Relaxed structures from a DFT study of these cases:
- dicarbonyl(cyclopentadienyl)(ethyl)ruthenium adsorbed on a full inhibitor layer of acetic acid (bound by AcOH → C2H3O2* + ½ H2; 5.6 per nm²) on bare TiN(100)
- the reaction RuCpEt(CO)2 → Ru(C5H5)Et(CO)* + CO* (RuCpEt(CO)2 = dicarbonyl(cyclopentadienyl)(ethyl)ruthenium) at a full inhibitor layer of acetic acid (bound by AcOH → C2H3O2* + ½ H2; 5.6 per nm²) on bare TiN(100)
- the reaction RuCpEt(CO)2 → Ru(C5H5)(CO)2* + Et* (RuCpEt(CO)2 = dicarbonyl(cyclopentadienyl)(ethyl)ruthenium) at a full inhibitor layer of acetic acid (bound by AcOH → C2H3O2* + ½ H2; 5.6 per nm²) on bare TiN(100)
- the reaction [C2H3O2]* + RuCpEt(CO)2 → [C2H3O2]Ru(C5H5)Et(CO)* + CO (RuCpEt(CO)2 = dicarbonyl(cyclopentadienyl)(ethyl)ruthenium) at a full inhibitor layer of acetic acid (bound by AcOH → C2H3O2* + ½ H2; 5.6 per nm²) on bare TiN(100)
- dicarbonyl(cyclopentadienyl)(ethyl)ruthenium adsorbed on a full inhibitor layer of acetic acid (bound by AcOH → C2H3O2* + ½ H2; 5.6 per nm²), less one molecule per cell, on bare TiN(100)
- the reaction RuCpEt(CO)2 → Ru(C5H5)(CO)2* + Et* (RuCpEt(CO)2 = dicarbonyl(cyclopentadienyl)(ethyl)ruthenium) at a full inhibitor layer of acetic acid (bound by AcOH → C2H3O2* + ½ H2; 5.6 per nm²), less one molecule per cell, on bare TiN(100)
- the reaction RuCpEt(CO)2 → Ru(C5H5)Et(CO)* + CO* (RuCpEt(CO)2 = dicarbonyl(cyclopentadienyl)(ethyl)ruthenium) at a full inhibitor layer of acetic acid (bound by AcOH → C2H3O2* + ½ H2; 5.6 per nm²), less one molecule per cell, on bare TiN(100)
- the reaction [C2H3O2]* + RuCpEt(CO)2 → [C2H3O2]Ru(C5H5)Et(CO)* + CO (RuCpEt(CO)2 = dicarbonyl(cyclopentadienyl)(ethyl)ruthenium) at a full inhibitor layer of acetic acid (bound by AcOH → C2H3O2* + ½ H2; 5.6 per nm²), less one molecule per cell, on bare TiN(100)

They can include metastable forms and reference structures, such as a clean host or a free molecule. Learned potentials proposed many of the starting structures, and made any amorphous part.

A slab (C29H40N80O22RuTi80), relaxed in r2SCAN+rVV10 with the first 80 atoms held:
252
Lattice="13.3585 0 0 0 13.3585 0 0 0 30" pbc="T T F"
N 0 0 6
N 6.679 0 6
Ti 4.676 0.668 6
Ti 11.355 0.668 6
N 2.672 1.336 6
N 9.351 1.336 6
Ti 0.668 2.004 6
Ti 7.347 2.004 6
N 5.343 2.672 6
N 12.023 2.672 6
Ti 3.34 3.34 6
Ti 10.019 3.34 6
N 1.336 4.008 6
N 8.015 4.008 6
Ti 6.011 4.676 6
Ti 12.691 4.676 6
N 4.008 5.343 6
N 10.687 5.343 6
Ti 2.004 6.011 6
Ti 8.683 6.011 6
N 0 6.679 6
N 6.679 6.679 6
Ti 4.676 7.347 6
Ti 11.355 7.347 6
N 2.672 8.015 6
N 9.351 8.015 6
Ti 0.668 8.683 6
Ti 7.347 8.683 6
N 5.343 9.351 6
N 12.023 9.351 6
Ti 3.34 10.019 6
Ti 10.019 10.019 6
N 1.336 10.687 6
N 8.015 10.687 6
Ti 6.011 11.355 6
Ti 12.691 11.355 6
N 4.008 12.023 6
N 10.687 12.023 6
Ti 2.004 12.691 6
Ti 8.683 12.691 6
Ti 0 0 8.112
Ti 6.679 0 8.112
N 4.676 0.668 8.112
N 11.355 0.668 8.112
Ti 2.672 1.336 8.112
Ti 9.351 1.336 8.112
N 0.668 2.004 8.112
N 7.347 2.004 8.112
Ti 5.343 2.672 8.112
Ti 12.023 2.672 8.112
N 3.34 3.34 8.112
N 10.019 3.34 8.112
Ti 1.336 4.008 8.112
Ti 8.015 4.008 8.112
N 6.011 4.676 8.112
N 12.691 4.676 8.112
Ti 4.008 5.343 8.112
Ti 10.687 5.343 8.112
N 2.004 6.011 8.112
N 8.683 6.011 8.112
Ti 0 6.679 8.112
Ti 6.679 6.679 8.112
N 4.676 7.347 8.112
N 11.355 7.347 8.112
Ti 2.672 8.015 8.112
Ti 9.351 8.015 8.112
N 0.668 8.683 8.112
N 7.347 8.683 8.112
Ti 5.343 9.351 8.112
Ti 12.023 9.351 8.112
N 3.34 10.019 8.112
N 10.019 10.019 8.112
Ti 1.336 10.687 8.112
Ti 8.015 10.687 8.112
N 6.011 11.355 8.112
N 12.691 11.355 8.112
Ti 4.008 12.023 8.112
Ti 10.687 12.023 8.112
N 2.004 12.691 8.112
N 8.683 12.691 8.112
Ti 4.679 0.673 10.222
Ti 11.355 0.664 10.228
Ti 0.659 2.01 10.227
Ti 7.358 1.994 10.221
N 5.349 2.672 10.25
Ti 3.339 3.346 10.223
Ti 10.025 3.34 10.229
N 8.017 4.002 10.25
Ti 6.011 4.676 10.208
Ti 12.691 4.675 10.25
Ti 1.998 6.011 10.23
Ti 8.683 6.005 10.223
Ti 11.364 7.342 10.227
Ti 4.664 7.357 10.222
Ti 0.669 8.688 10.229
Ti 7.344 8.678 10.222
Ti 3.34 10.025 10.232
Ti 10.012 10.01 10.22
Ti 6.011 11.354 10.217
Ti 12.691 11.355 10.218
Ti 2.011 12.7 10.22
Ti 8.683 12.685 10.232
N 0.002 0.001 10.254
N 2.671 1.344 10.252
N 9.356 1.331 10.257
N 12.02 2.672 10.266
N 1.334 4.008 10.265
N 4.006 5.349 10.251
N 10.69 5.343 10.262
N 0.003 6.679 10.264
N 6.674 6.679 10.25
N 2.667 8.02 10.26
N 9.352 8.007 10.252
N 5.342 9.353 10.255
N 12.021 9.351 10.253
N 1.339 10.693 10.256
N 8.013 10.683 10.253
N 4.01 12.026 10.254
N 10.684 12.017 10.255
N 6.681 13.356 10.255
N 6.012 4.675 12.238
N 6.012 11.355 12.248
N 12.691 11.355 12.248
N 11.366 0.631 12.295
N 4.671 0.704 12.282
N 0.646 1.993 12.297
N 7.364 1.974 12.288
N 3.374 3.357 12.288
N 10.006 3.359 12.295
N 2.016 5.992 12.298
N 8.65 5.994 12.29
N 4.658 7.377 12.289
N 11.376 7.359 12.296
N 7.353 8.647 12.284
N 0.656 8.721 12.293
N 9.99 9.994 12.284
N 2.034 12.715 12.284
Ti 9.356 1.315 12.37
Ti 2.681 1.352 12.359
Ti 5.36 2.681 12.353
Ti 12.01 2.672 12.389
Ti 1.333 3.997 12.386
Ti 8.015 4.004 12.351
N 12.691 4.675 12.394
Ti 4.008 5.348 12.354
Ti 10.69 5.353 12.377
Ti 0.013 6.678 12.384
Ti 6.665 6.669 12.355
Ti 2.667 8.035 12.377
Ti 9.342 7.996 12.359
Ti 5.34 9.358 12.366
Ti 12.021 9.357 12.359
N 3.342 10.032 12.362
Ti 1.341 10.707 12.368
Ti 8.01 10.672 12.363
Ti 4.014 12.038 12.363
Ti 10.681 12.004 12.366
N 8.681 12.677 12.362
Ti -0.001 13.354 12.361
Ti 6.683 13.352 12.365
O 9.677 1.445 14.386
O 2.609 1.676 14.375
O 11.691 2.442 14.398
O 5.709 2.811 14.394
O 1.614 3.691 14.4
O 7.72 3.816 14.367
O 4.309 5.535 14.367
O 10.435 5.66 14.396
O 6.321 6.538 14.392
O 0.306 6.932 14.395
O 9.429 7.671 14.382
O 2.326 7.915 14.387
O 5.697 9.481 14.388
O 11.829 9.653 14.378
O 7.724 10.453 14.379
O 1.22 11.062 14.391
O 10.818 11.66 14.384
O 4.303 12.255 14.379
O 0.207 13.068 14.374
O 6.33 13.227 14.387
C 2.247 2.747 14.949
C 6.767 3.223 14.949
C 10.71 1.885 14.968
C 5.265 6.122 14.951
C 9.829 6.616 14.955
C 1.267 7.525 14.961
C 6.747 9.895 14.955
C 11.259 10.623 14.955
C 0.811 12.119 14.953
C 5.284 12.805 14.957
H 12.241 4.917 16.006
C 2.665 2.902 16.381
H 3.755 2.99 16.375
C 6.944 2.954 16.416
C 5.099 6.376 16.421
C 9.506 6.485 16.415
C 1.155 7.816 16.43
C 6.866 9.689 16.439
C 11.057 10.521 16.44
C 1.103 12.284 16.415
C 5.176 12.992 16.443
C 10.771 1.748 16.462
H 7.486 2.007 16.491
H 8.423 6.357 16.489
H 4.55 7.318 16.512
H 2.1 12.73 16.482
H 4.594 0.544 16.612
H 7.462 8.784 16.587
H 1.343 8.881 16.576
H 10.048 10.127 16.594
H 13.066 3.536 16.699
H 0.481 5.112 16.69
H 10.029 1.032 16.809
H 11.774 1.448 16.764
H 2.23 3.791 16.826
C 12.886 4.603 16.834
H 0.173 7.54 16.806
H 10.571 2.727 16.907
H 5.987 2.846 16.924
H 7.55 3.731 16.878
H 4.502 5.593 16.885
H 10.009 5.627 16.854
H 6.061 6.488 16.918
H 9.775 7.401 16.943
H 5.889 9.546 16.894
H 11.776 9.833 16.882
H 7.396 10.524 16.895
H 1.128 11.321 16.921
H 11.11 11.505 16.903
H 4.639 12.158 16.893
H 0.393 12.962 16.885
H 6.159 13.116 16.893
H 2.397 2.012 16.951
H 1.928 7.265 16.969
C 12.265 4.924 18.175
H 11.294 4.43 18.282
H 12.099 6.001 18.276
O 0.463 1.65 18.816
O 2.508 5.499 18.903
C 0.274 2.711 19.226
C 1.511 5.053 19.275
Ru 13.304 4.368 19.974
H 10.683 5.694 20.513
C 11.504 5.273 21.074
H 10.901 3.138 21.302
H 12.87 7.018 21.332
C 11.628 3.917 21.466
C 12.67 5.969 21.481
C 12.88 3.775 22.152
C 0.16 5.034 22.16
H 13.266 2.863 22.579
H 1.123 5.256 22.595

A slab (C29H40N80O22RuTi80), relaxed in r2SCAN+rVV10 with the first 80 atoms held:
252
Lattice="13.3585 0 0 0 13.3585 0 0 0 30" pbc="T T F"
N 0 0 6
N 6.679 0 6
Ti 4.676 0.668 6
Ti 11.355 0.668 6
N 2.672 1.336 6
N 9.351 1.336 6
Ti 0.668 2.004 6
Ti 7.347 2.004 6
N 5.343 2.672 6
N 12.023 2.672 6
Ti 3.34 3.34 6
Ti 10.019 3.34 6
N 1.336 4.008 6
N 8.015 4.008 6
Ti 6.011 4.676 6
Ti 12.691 4.676 6
N 4.008 5.343 6
N 10.687 5.343 6
Ti 2.004 6.011 6
Ti 8.683 6.011 6
N 0 6.679 6
N 6.679 6.679 6
Ti 4.676 7.347 6
Ti 11.355 7.347 6
N 2.672 8.015 6
N 9.351 8.015 6
Ti 0.668 8.683 6
Ti 7.347 8.683 6
N 5.343 9.351 6
N 12.023 9.351 6
Ti 3.34 10.019 6
Ti 10.019 10.019 6
N 1.336 10.687 6
N 8.015 10.687 6
Ti 6.011 11.355 6
Ti 12.691 11.355 6
N 4.008 12.023 6
N 10.687 12.023 6
Ti 2.004 12.691 6
Ti 8.683 12.691 6
Ti 0 0 8.112
Ti 6.679 0 8.112
N 4.676 0.668 8.112
N 11.355 0.668 8.112
Ti 2.672 1.336 8.112
Ti 9.351 1.336 8.112
N 0.668 2.004 8.112
N 7.347 2.004 8.112
Ti 5.343 2.672 8.112
Ti 12.023 2.672 8.112
N 3.34 3.34 8.112
N 10.019 3.34 8.112
Ti 1.336 4.008 8.112
Ti 8.015 4.008 8.112
N 6.011 4.676 8.112
N 12.691 4.676 8.112
Ti 4.008 5.343 8.112
Ti 10.687 5.343 8.112
N 2.004 6.011 8.112
N 8.683 6.011 8.112
Ti 0 6.679 8.112
Ti 6.679 6.679 8.112
N 4.676 7.347 8.112
N 11.355 7.347 8.112
Ti 2.672 8.015 8.112
Ti 9.351 8.015 8.112
N 0.668 8.683 8.112
N 7.347 8.683 8.112
Ti 5.343 9.351 8.112
Ti 12.023 9.351 8.112
N 3.34 10.019 8.112
N 10.019 10.019 8.112
Ti 1.336 10.687 8.112
Ti 8.015 10.687 8.112
N 6.011 11.355 8.112
N 12.691 11.355 8.112
Ti 4.008 12.023 8.112
Ti 10.687 12.023 8.112
N 2.004 12.691 8.112
N 8.683 12.691 8.112
Ti 4.678 0.673 10.223
Ti 11.355 0.664 10.23
Ti 0.659 2.009 10.229
Ti 7.358 1.994 10.222
Ti 3.339 3.346 10.223
Ti 10.025 3.341 10.231
Ti 6.012 4.676 10.208
Ti 1.998 6.01 10.229
Ti 8.684 6.004 10.223
N 6.675 6.679 10.249
Ti 11.364 7.341 10.227
Ti 4.665 7.357 10.22
Ti 0.669 8.687 10.227
Ti 7.344 8.678 10.222
Ti 3.34 10.025 10.231
Ti 10.012 10.01 10.219
Ti 6.011 11.355 10.216
Ti 12.691 11.355 10.217
Ti 2.011 12.701 10.22
Ti 8.682 12.684 10.232
N 0.002 0.001 10.255
N 2.671 1.344 10.255
N 9.356 1.331 10.258
N 5.348 2.672 10.25
N 12.02 2.672 10.269
N 1.333 4.008 10.264
N 8.017 4.002 10.252
Ti 12.69 4.674 10.251
N 4.006 5.348 10.251
N 10.689 5.343 10.265
N 0.003 6.678 10.265
N 2.667 8.02 10.258
N 9.352 8.007 10.25
N 12.021 9.35 10.253
N 5.342 9.353 10.254
N 1.339 10.693 10.255
N 8.013 10.683 10.254
N 4.009 12.026 10.254
N 10.683 12.017 10.255
N 6.681 13.357 10.256
N 6.011 4.676 12.239
N 6.011 11.355 12.247
N 12.691 11.354 12.247
N 11.366 0.629 12.291
N 4.669 0.704 12.284
N 0.646 1.992 12.298
N 7.364 1.974 12.289
N 3.373 3.358 12.289
N 10.007 3.359 12.302
N 2.017 5.993 12.295
N 8.651 5.994 12.294
N 4.659 7.377 12.286
N 11.377 7.36 12.294
N 7.353 8.647 12.284
N 0.657 8.719 12.294
N 9.989 9.995 12.282
N 2.033 12.716 12.284
Ti 9.351 1.318 12.37
Ti 2.68 1.357 12.367
Ti 5.359 2.681 12.353
Ti 12.008 2.672 12.394
Ti 1.333 3.999 12.383
Ti 8.015 4.004 12.356
N 12.69 4.674 12.393
Ti 4.009 5.35 12.355
Ti 10.688 5.353 12.384
Ti 0.014 6.681 12.384
Ti 6.666 6.67 12.354
Ti 2.667 8.035 12.371
Ti 9.34 7.996 12.353
Ti 5.34 9.357 12.364
Ti 12.023 9.357 12.358
N 3.342 10.032 12.359
Ti 1.341 10.703 12.366
Ti 8.009 10.671 12.363
Ti 4.012 12.038 12.363
Ti 10.681 12.002 12.364
N 8.679 12.676 12.359
Ti 0.003 13.351 12.363
Ti 6.682 13.35 12.367
O 9.686 1.405 14.383
O 2.598 1.694 14.387
O 11.708 2.385 14.407
O 5.701 2.808 14.392
O 1.592 3.704 14.395
O 7.714 3.808 14.374
O 4.317 5.534 14.373
O 10.473 5.691 14.397
O 6.329 6.537 14.383
O 0.33 6.907 14.4
O 9.453 7.697 14.382
O 2.347 7.9 14.382
O 5.688 9.485 14.382
O 11.821 9.644 14.374
O 7.717 10.452 14.382
O 1.219 11.045 14.378
O 10.81 11.651 14.388
O 4.299 12.258 14.379
O 0.208 13.051 14.383
O 6.326 13.228 14.388
C 10.77 1.732 14.948
C 2.206 2.756 14.958
C 6.756 3.22 14.952
C 5.287 6.101 14.952
C 9.929 6.68 14.963
C 1.321 7.45 14.969
C 6.732 9.906 14.956
C 11.226 10.6 14.952
C 0.804 12.091 14.955
C 5.277 12.814 14.957
H 13.025 5.169 16.16
H 11.623 0.357 16.256
C 10.985 1.241 16.348
C 2.547 2.902 16.412
C 6.92 2.963 16.424
C 5.17 6.302 16.436
C 6.824 9.713 16.443
C 10.956 10.446 16.42
C 1.079 12.215 16.423
C 5.159 13.019 16.44
H 7.55 2.073 16.517
H 3.635 2.983 16.476
C 9.847 6.633 16.462
C 1.294 7.552 16.466
H 9.992 9.935 16.503
H 2.107 12.579 16.517
H 4.557 0.561 16.593
H 4.654 7.255 16.587
H 7.284 8.735 16.609
H 13.093 3.495 16.666
H 10.043 0.946 16.808
H 2.086 3.791 16.834
H 11.581 4.377 16.752
H 9.387 5.689 16.757
H 0.268 7.598 16.827
H 1.869 8.418 16.791
H 11.517 1.976 16.948
H 5.965 2.768 16.907
H 7.435 3.796 16.902
C 12.657 4.464 16.915
H 4.569 5.514 16.886
H 6.153 6.363 16.901
H 10.862 6.647 16.865
H 1.757 6.651 16.878
H 9.279 7.474 16.853
H 5.833 9.704 16.893
H 11.717 9.827 16.891
H 7.455 10.477 16.893
H 1.024 11.241 16.907
H 10.872 11.416 16.906
H 4.633 12.183 16.899
H 0.417 12.935 16.898
H 6.136 13.166 16.894
H 2.239 2.013 16.965
H 9.769 3.334 18.021
C 13.008 4.906 18.322
H 0.733 4.935 18.455
H 12.643 5.916 18.534
O 0.361 1.368 18.836
H 10.162 5.797 19.039
C 9.983 3.572 19.051
C 13.109 2.27 19.219
C 10.169 4.874 19.594
Ru 12.119 3.683 19.866
H 9.999 1.568 20.044
C 10.093 2.639 20.128
C 0.182 4.163 20.944
C 10.407 4.746 20.983
C 10.349 3.357 21.32
O 1.057 4.467 21.628
H 10.589 5.557 21.671
H 10.483 2.936 22.303

A slab (C20H30N80O20Ti80), relaxed in r2SCAN+rVV10 with the first 80 atoms held:
230
Lattice="13.3585 0 0 0 13.3585 0 0 0 25" pbc="T T F"
N 0 0 6
N 6.679 0 6
Ti 4.676 0.668 6
Ti 11.355 0.668 6
N 2.672 1.336 6
N 9.351 1.336 6
Ti 0.668 2.004 6
Ti 7.347 2.004 6
N 5.343 2.672 6
N 12.023 2.672 6
Ti 3.34 3.34 6
Ti 10.019 3.34 6
N 1.336 4.008 6
N 8.015 4.008 6
Ti 6.011 4.676 6
Ti 12.691 4.676 6
N 4.008 5.343 6
N 10.687 5.343 6
Ti 2.004 6.011 6
Ti 8.683 6.011 6
N 0 6.679 6
N 6.679 6.679 6
Ti 4.676 7.347 6
Ti 11.355 7.347 6
N 2.672 8.015 6
N 9.351 8.015 6
Ti 0.668 8.683 6
Ti 7.347 8.683 6
N 5.343 9.351 6
N 12.023 9.351 6
Ti 3.34 10.019 6
Ti 10.019 10.019 6
N 1.336 10.687 6
N 8.015 10.687 6
Ti 6.011 11.355 6
Ti 12.691 11.355 6
N 4.008 12.023 6
N 10.687 12.023 6
Ti 2.004 12.691 6
Ti 8.683 12.691 6
Ti 0 0 8.112
Ti 6.679 0 8.112
N 4.676 0.668 8.112
N 11.355 0.668 8.112
Ti 2.672 1.336 8.112
Ti 9.351 1.336 8.112
N 0.668 2.004 8.112
N 7.347 2.004 8.112
Ti 5.343 2.672 8.112
Ti 12.023 2.672 8.112
N 3.34 3.34 8.112
N 10.019 3.34 8.112
Ti 1.336 4.008 8.112
Ti 8.015 4.008 8.112
N 6.011 4.676 8.112
N 12.691 4.676 8.112
Ti 4.008 5.343 8.112
Ti 10.687 5.343 8.112
N 2.004 6.011 8.112
N 8.683 6.011 8.112
Ti 0 6.679 8.112
Ti 6.679 6.679 8.112
N 4.676 7.347 8.112
N 11.355 7.347 8.112
Ti 2.672 8.015 8.112
Ti 9.351 8.015 8.112
N 0.668 8.683 8.112
N 7.347 8.683 8.112
Ti 5.343 9.351 8.112
Ti 12.023 9.351 8.112
N 3.34 10.019 8.112
N 10.019 10.019 8.112
Ti 1.336 10.687 8.112
Ti 8.015 10.687 8.112
N 6.011 11.355 8.112
N 12.691 11.355 8.112
Ti 4.008 12.023 8.112
Ti 10.687 12.023 8.112
N 2.004 12.691 8.112
N 8.683 12.691 8.112
Ti 4.678 0.673 10.224
Ti 11.354 0.663 10.228
Ti 0.661 2.008 10.226
Ti 7.358 1.994 10.222
N 5.348 2.672 10.25
Ti 3.339 3.346 10.223
Ti 10.023 3.339 10.229
Ti 6.012 4.676 10.208
Ti 12.691 4.675 10.243
Ti 1.999 6.011 10.228
Ti 8.683 6.005 10.224
Ti 11.362 7.343 10.226
Ti 4.665 7.357 10.223
Ti 0.668 8.688 10.228
Ti 7.346 8.677 10.225
Ti 3.34 10.024 10.235
Ti 10.012 10.01 10.222
Ti 6.012 11.355 10.218
Ti 12.69 11.355 10.218
Ti 2.011 12.699 10.221
Ti 8.683 12.685 10.235
N 0.002 0.001 10.253
N 2.672 1.344 10.254
N 9.356 1.331 10.261
N 12.02 2.671 10.261
N 1.334 4.008 10.261
N 8.016 4.002 10.251
N 4.006 5.348 10.251
N 10.688 5.342 10.26
N 0.002 6.68 10.261
N 6.675 6.679 10.25
N 2.667 8.02 10.259
N 9.351 8.007 10.255
N 5.342 9.353 10.256
N 12.02 9.351 10.254
N 1.339 10.692 10.255
N 8.014 10.683 10.255
N 4.009 12.026 10.254
N 10.683 12.017 10.255
N 6.681 13.356 10.256
N 6.011 4.675 12.239
N 6.011 11.355 12.248
N 12.69 11.355 12.248
N 11.368 0.632 12.298
N 4.668 0.705 12.287
N 0.646 1.992 12.295
N 7.364 1.973 12.289
N 3.371 3.358 12.293
N 10.006 3.36 12.296
N 2.016 5.992 12.295
N 8.652 5.992 12.297
N 4.657 7.378 12.289
N 11.377 7.358 12.291
N 7.354 8.646 12.289
N 0.655 8.719 12.295
N 9.99 9.994 12.286
N 2.033 12.715 12.284
Ti 9.359 1.318 12.38
Ti 2.679 1.359 12.363
Ti 5.356 2.68 12.353
Ti 12.015 2.67 12.377
Ti 1.334 4.002 12.377
Ti 8.012 4.002 12.355
N 12.692 4.675 12.374
Ti 4.009 5.349 12.353
Ti 10.686 5.348 12.376
Ti 0.009 6.679 12.379
Ti 6.666 6.67 12.356
Ti 2.663 8.033 12.375
Ti 9.341 7.991 12.365
Ti 5.34 9.357 12.367
Ti 12.021 9.359 12.359
N 3.341 10.031 12.365
Ti 1.342 10.704 12.366
Ti 8.011 10.671 12.364
Ti 4.012 12.038 12.363
Ti 10.682 12.006 12.367
N 8.681 12.679 12.367
Ti 0.002 13.352 12.361
Ti 6.683 13.352 12.369
O 9.693 1.48 14.394
O 2.562 1.685 14.392
O 11.707 2.479 14.388
O 5.689 2.816 14.385
O 1.543 3.691 14.389
O 7.707 3.809 14.374
O 4.312 5.537 14.374
O 10.51 5.671 14.387
O 6.324 6.54 14.383
O 0.313 6.886 14.389
O 9.492 7.677 14.397
O 2.328 7.885 14.394
O 5.692 9.49 14.388
O 11.823 9.649 14.383
O 7.722 10.456 14.383
O 1.209 11.047 14.383
O 10.807 11.654 14.387
O 4.294 12.263 14.381
O 0.2 13.056 14.378
O 6.323 13.232 14.389
C 10.712 1.961 14.969
C 2.101 2.715 14.965
C 6.736 3.242 14.952
C 5.28 6.108 14.951
C 10.025 6.681 14.969
C 1.297 7.431 14.967
C 6.738 9.912 14.959
C 11.229 10.608 14.956
C 0.774 12.087 14.954
C 5.269 12.824 14.957
C 6.856 3.025 16.433
C 5.167 6.324 16.434
C 6.833 9.726 16.447
C 10.968 10.469 16.428
C 0.991 12.199 16.436
C 5.151 13.053 16.437
C 10.734 1.903 16.469
C 2.273 2.807 16.455
C 10.136 6.717 16.466
C 1.203 7.579 16.458
H 10.039 9.9 16.527
H 4.702 0.683 16.57
H 7.31 2.039 16.57
H 3.28 3.191 16.639
H 4.81 7.347 16.58
H 7.28 8.743 16.618
H 1.975 12.657 16.574
H 11.096 7.183 16.708
H 0.514 8.405 16.657
H 10.641 0.862 16.78
H 2.194 1.822 16.912
H 11.65 2.338 16.859
H 9.867 2.439 16.859
H 5.877 3.019 16.91
H 1.551 3.498 16.884
H 7.506 3.774 16.883
H 4.447 5.638 16.874
H 10.135 5.707 16.872
H 6.142 6.236 16.912
H 0.78 6.676 16.897
H 9.341 7.319 16.902
H 2.172 7.813 16.891
H 5.845 9.736 16.902
H 11.764 9.906 16.912
H 7.478 10.484 16.889
H 1.01 11.214 16.9
H 10.831 11.443 16.895
H 4.497 12.31 16.889
H 0.24 12.841 16.891
H 6.131 13.055 16.909
